- Ru (P6_3/mmc), Br interstitial, at 1 bar Br2, assuming no compound formation: r2SCAN (remark: not checked against measurements; the small cell strains the interstitial, raising its energy) log10 of the bromine solubility (atoms per host atom) at 100 °C -133.8, log10 of the bromine solubility (atoms per host atom) at 400 °C -76.5, log10 of the bromine solubility (atoms per host atom) at 800 °C -49.9
- W (Im-3m), interstitial Br, under 1 bar of Br2, if no compound forms: PBEsol on rescaled r²SCAN geometries (remark: not checked against measurements; the small cell strains the interstitial, raising its energy) log10 of the bromine solubility (atoms per host atom) at 100 °C -148.7, log10 of the bromine solubility (atoms per host atom) at 400 °C -84.3, log10 of the bromine solubility (atoms per host atom) at 800 °C -54.4
- NiAl (Pm-3m), Br interstitial, at 1 bar Br2, assuming no compound formation: r²SCAN+rVV10 on rescaled r²SCAN geometries (remark: not checked against measurements; the small cell strains the interstitial, raising its energy) log10 of the bromine solubility (atoms per host atom) at 100 °C -108.8, log10 of the bromine solubility (atoms per host atom) at 400 °C -62.2, log10 of the bromine solubility (atoms per host atom) at 800 °C -40.6
- TiSi2 (Fddd), interstitial Br, Br takes a site of Si and pushes that atom out, under 1 bar of Br2, if no compound forms: RPBE on rescaled r²SCAN geometries (remark: not checked against measurements) log10 of the bromine solubility (atoms per host atom) at 100 °C -63.7, log10 of the bromine solubility (atoms per host atom) at 400 °C -37.5, log10 of the bromine solubility (atoms per host atom) at 800 °C -25.3
- Mo (Im-3m), interstitial Br, under 1 bar of Br2, if no compound forms: RPBE on rescaled r²SCAN geometries (remark: not checked against measurements; the small cell strains the interstitial, raising its energy) log10 of the bromine solubility (atoms per host atom) at 100 °C -119.3, log10 of the bromine solubility (atoms per host atom) at 400 °C -67.9, log10 of the bromine solubility (atoms per host atom) at 800 °C -44.0
- Ir (Fm-3m), Br interstitial, p(HBr) = p(H2) = 1 bar, assuming no compound formation: PBEsol on rescaled r²SCAN geometries (remark: not checked against measurements; the small cell strains the interstitial, raising its energy) log10 of the bromine solubility (atoms per host atom) at 100 °C -161.5, log10 of the bromine solubility (atoms per host atom) at 400 °C -92.1, log10 of the bromine solubility (atoms per host atom) at 800 °C -59.8